HSE06 predicts that a defect pair of a F dopant on an O site and a Ti dopant on a Hf site in polar orthorhombic hafnium dioxide (space group #29) (charge 0, spin 1/2, on the O site with 3 Hf at a mean 2.10 Å, about C1 symmetry, nucleus: Ti with 6 O at 2.04 to 2.39 Å and 1 F at 2.15 Å, part of the defect and with the most spin) (remark: not checked against measurements; the electron may be partly the host's own) has an e²qQ/h of ⁴⁷Ti of 52.1 MHz and an EFG asymmetry (Vxx − Vyy)/Vzz of 0.35. r2SCAN on HSE06 geometries predicts that a Mn dopant on a Ti site in rutile (titanium(IV) oxide) (charge +1, spin 2, about C1 symmetry, nucleus: Ti with 6 O at 1.81 to 2.19 Å, 3.82 Å from the atom with the most spin, mean of 2 alike) (remark: not checked against measurements; a lower, rearranged state exists; the sign means little, as η is near 1) has an e²qQ/h of ⁴⁷Ti of 21.4 MHz.